Simulation summary

Sn3Ge6SeS5Te3 (#157) by HSE06 (remark: doubtful: it includes the strain energy of another functional's geometry) → energy of mixing from SnGe2Se2Te and SnGe2S2Te in the P3m1 structure -1.516 meV/atom